DFT results

Li3TaSSe3 (R3m, #160)
functional: DFT (PBEsol)
K0: 10 GPa

MgTaCo6 (P4/mmm, #123)
functional: DFT (r2SCAN)
total magnetic moment per atom: 0.85 μB/atom